compound  symmetry  case  functional  remark  result
SnLa2Br2  #166  -  PET-OMat-S+D3(BJ) (machine-learned potential)  -  volume 34.9 Å³/atom
Co3Ti2Ge  #194  -  HISS  -  density of states within about 0.4 eV of the Fermi level 0.536 states/eV per atom
In3Ca  #221  -  DFT-r2SCAN  doubtful  density of states within about 0.2 eV of the Fermi level 0.448 states/eV per atom; mean Fermi velocity 8.728 10⁵ m/s
ordered ZnTe0.25S0.25Se0.5  #8  [010] axis strained uniaxially by -1.2%  DFT-r2SCAN  -  volume 23.2 Å³/atom
Zn3Se2Te  P31m  -  GLLB-SC  -  mean electron effective mass 0.12 m_e
Cr4AlN3  P63/mmc  -  AM05  -  net magnetic moment 0.99 μB/atom
TaZrSTe3  #156  biaxially strained by -1.5% in the (0001) plane  HSE06+D3(BJ)  -  density of states within about 0.2 eV of the Fermi level 0.513 states/eV per atom; mean in-plane stress, positive in tension -1.927 GPa
C13H16Ru  P-1  -  r2SCAN0  -  computed band gap 5.08 eV
Sn2NiLa  #63  -  optB88-vdW  -  density of states within about 0.2 eV of the Fermi level 0.492 states/eV per atom
IrGe4  #152  +2% [11-20] uniaxial strain, lateral dimensions fixed  DFT-r2SCAN  -  mean distance to the nearest neighbour 2.561 Å; shortest distance from Ge to its first shell of neighbours 2.536 Å; longest distance from Ge to its first shell of neighbours 3.158 Å
Ta4Pd3Au  Pm  -  r2SCAN+D3(BJ)-ATM  -  volume 16.7 Å³/atom
D022 Pd3Nb  -  biaxially strained by -2.4% in the (001) plane  DFT (LDA)  doubtful: the average over energy may be far from the value at the Fermi level itself, and can even change the other way  density of states within about 0.2 eV of the Fermi level 0.469 states/eV per atom
CrCoS2Br2  -  two-dimensional crystal, +1% uniaxial strain along the shortest lattice vector  MACE-MPA-0 (machine-learned potential)  -  energy relative to the unstrained cell 0.685 meV/atom; uniaxial stress, positive in tension 0.839 N/m
NbSc2NaO6  #146  -  DFT-PBEsol  -  volume 12.0 Å³/atom
FeSnH  #51  -  DFT-HSE06  -  computed band gap 0.00 eV
Ge2PN3  #4  -  revTPSS  -  onset of strong absorption (10 per μm) 1.895 eV; reflectance at 589 nm 35.76 %; refractive index at 589 nm 3.800; extinction coefficient at 589 nm 0.788; refractive index at 193 nm 2.265; extinction coefficient at 193 nm 1.899